* RbLiO in P4/nmm, tetragonal: HSE06+D3 ΔHf -1.56 eV atom⁻¹
* Ti5Sn3 in P63/mcm: r2SCAN ΔHf -0.39 eV atom⁻¹